Q: What does HSE give for a Hf_Zr-C_O pair in monoclinic ZrO2 (charge +3, spin 1/2, on the O site with 3 Zr at a mean 2.09 Å, about C1 symmetry, nucleus: O with 1 C at 1.39 Å and 3 Zr at 2.21 to 2.63 Å, 1.39 Å from the atom with the most spin)?
A: The ¹⁷O A-tensor eigenvalue of smallest magnitude is 3.13 MHz, the intermediate-magnitude principal value of the ¹⁷O hyperfine tensor is 6.46 MHz, the largest-magnitude principal value of the ¹⁷O hyperfine tensor is -39.7 MHz and the core spin-polarisation contribution to A_iso(¹⁷O) is 10.6 MHz.

Q: What does HSE give for C_O in monoclinic Ga2O3 (charge -1, spin 1/2, on the O site with 3 Ga at a mean 1.87 Å, about Cs symmetry, nucleus: O with 3 Ga at 1.84 to 1.96 Å, 2.99 Å from the atom with the most spin)?
A: The ¹⁷O A-tensor eigenvalue of smallest magnitude is -9.76 MHz, the intermediate-magnitude principal value of the ¹⁷O hyperfine tensor is -9.78 MHz, the largest-magnitude principal value of the ¹⁷O hyperfine tensor is -22.5 MHz and the core spin-polarisation contribution to A_iso(¹⁷O) is 3.22 MHz.

Task: estimate the HSE result for an Y_Al-F_O pair in α-Al2O3 [R-3c, #167] (charge 0, spin 1/2, about C1 symmetry, nucleus: O with 3 Al at 1.77 to 1.91 Å and 1 Y at 2.22 Å, 2.22 Å from the atom with the most spin) (remark: this charge is never the stable one).
Answer: ¹⁷O A-tensor eigenvalue of smallest magnitude -48.8 MHz, intermediate-magnitude principal value of the ¹⁷O hyperfine tensor -49.1 MHz, largest-magnitude principal value of the ¹⁷O hyperfine tensor -72.7 MHz and core spin-polarisation contribution to A_iso(¹⁷O) 4.68 MHz

Q: What does HSE give for a H_i-Nb_Hf pair in monoclinic HfO2 (charge -1, spin 1/2, about C1 symmetry, nucleus: O with 2 Hf at 2.02 to 2.11 Å and 1 Nb at 2.08 Å, 2.08 Å from the atom with the most spin)?
A: The ¹⁷O A-tensor eigenvalue of smallest magnitude is -4.11 MHz, the intermediate-magnitude principal value of the ¹⁷O hyperfine tensor is 7.25 MHz, the largest-magnitude principal value of the ¹⁷O hyperfine tensor is 8.45 MHz and the core spin-polarisation contribution to A_iso(¹⁷O) is 1.62 MHz.

Task: estimate the HSE result for Al on Hf's site next to Sc on Hf's site in HfZrO4 [Pc] (polar orthorhombic phase, Hf and Zr in alternate (001) planes, charge -1, spin 1/2, about C1 symmetry, nucleus: O with 1 Al at 1.91 Å, 1 Zr at 2.33 Å and 1 Sc at 2.58 Å, with the most spin) (remark: this charge is never the stable one).
Answer: ¹⁷O A-tensor eigenvalue of smallest magnitude 69.4 MHz, intermediate-magnitude principal value of the ¹⁷O hyperfine tensor 69.6 MHz, largest-magnitude principal value of the ¹⁷O hyperfine tensor -283 MHz and core spin-polarisation contribution to A_iso(¹⁷O) 101 MHz

Q: What does HSE give for Ge on Y's site next to N on O's site in cubic Y2O3 [Ia-3] (charge -1, spin 1/2, on the Y site with 6 O at a mean 2.28 Å, about C1 symmetry, nucleus: O with 1 Ge at 1.95 Å and 3 Y at 2.31 to 2.48 Å, 1.95 Å from the atom with the most spin) (remark: this charge is never the stable one)?
A: The ¹⁷O A-tensor eigenvalue of smallest magnitude is -64.1 MHz, the intermediate-magnitude principal value of the ¹⁷O hyperfine tensor is -64.1 MHz, the largest-magnitude principal value of the ¹⁷O hyperfine tensor is -109 MHz and the core spin-polarisation contribution to A_iso(¹⁷O) is 11.4 MHz.

Q: What does HSE give for a Li_Zn-Cu_Zn pair in ZnO (charge 0, spin 1, about Cs symmetry, nucleus: O with 1 Cu at 1.85 Å, 2 Zn at 1.97 Å and 1 Li at 2.17 Å, 1.85 Å from the atom with the most spin)?
A: The ¹⁷O A-tensor eigenvalue of smallest magnitude is -0.77 MHz, the intermediate-magnitude principal value of the ¹⁷O hyperfine tensor is 8.34 MHz, the largest-magnitude principal value of the ¹⁷O hyperfine tensor is -62.1 MHz and the core spin-polarisation contribution to A_iso(¹⁷O) is 22.6 MHz.

Task: estimate the HSE result for Hf on La's site next to a vacancy of O in hexagonal La2O3 [P-3m1] (charge -2, spin 3/2, on the O site with 4 La at a mean 2.39 Å, about C3v symmetry, nucleus: O with 5 La at 2.42 to 2.80 Å, 5.28 Å from the atom with the most spin, mean of 3 alike) (remark: the ground state is unsure).
Answer: ¹⁷O A-tensor eigenvalue of smallest magnitude 0.83 MHz, intermediate-magnitude principal value of the ¹⁷O hyperfine tensor 0.91 MHz, largest-magnitude principal value of the ¹⁷O hyperfine tensor 1.33 MHz and core spin-polarisation contribution to A_iso(¹⁷O) -0.17 MHz

Q: What does HSE give for a vacancy of Si in HfSiO4 [I41/amd] (charge +2, spin 2, about Cs symmetry, nucleus: O with 1 Si at 1.86 Å and 2 Hf at 2.28 to 2.30 Å, 4.56 Å from the atom with the most spin, mean of 2 alike) (remark: a lower, rearranged state exists; the state is in doubt)?
A: The ¹⁷O A-tensor eigenvalue of smallest magnitude is 18.4 MHz, the intermediate-magnitude principal value of the ¹⁷O hyperfine tensor is 19.5 MHz, the largest-magnitude principal value of the ¹⁷O hyperfine tensor is -75.9 MHz and the core spin-polarisation contribution to A_iso(¹⁷O) is 27.4 MHz.

Task: estimate the HSE result for S on O's site next to interstitial Na in alpha-quartz SiO2 [P3221] (charge 0, spin 1/2, about C1 symmetry, nucleus: O with 2 Si at 1.61 Å, 3.63 Å from the atom with the most spin).
Answer: ¹⁷O A-tensor eigenvalue of smallest magnitude -6.67 MHz, intermediate-magnitude principal value of the ¹⁷O hyperfine tensor -6.70 MHz, largest-magnitude principal value of the ¹⁷O hyperfine tensor -10.5 MHz and core spin-polarisation contribution to A_iso(¹⁷O) 0.68 MHz